Computed values

formula  system  functional  remark  kinetic energy (KE) of the substrate atoms at a simulation time of 217.5 fs [eV]  kinetic energy (KE) of the substrate atoms at a simulation time of 260.1 fs [eV]
reconstructed, unterminated β-Si$_{3}$N$_{4}$(0001) slab  one impact of a neutral 50 eV Ar atom, normal impact, in-plane distance from the aim point 1.78 Å for N (depth 0.8 Å) and 0.46 Å for Si (depth 1.9 Å), sample at 0 K, depths referenced to the topmost host atom, negative outward  r2SCAN molecular dynamics  one trajectory, not a mean  13.61  10.25